Computed values

| Compound | Space group | Theory | Remark | Result |
|---|---|---|---|---|
| ZrW2MoC4 | C2/m | DFT (PBEsol) | - | density of states within about 0.2 eV of the Fermi level 0.412 states/eV per atom |
| orthorhombic BiAsTe | Pnma | hybrid DFT (HSE06) | - | calculated band gap 0.53 eV |
| monoclinic Pd₃Mn₇ | C2/m | DFT (PBEsol) | doubtful | mean distance from the Mn site to its 12 nearest neighbours 2.624 Å |
| rhombohedral BaIrCu₂ | R3̄m | DFT-LDA | doubtful: it includes the strain energy of another functional's geometry | energy of formation 0.03 eV/atom |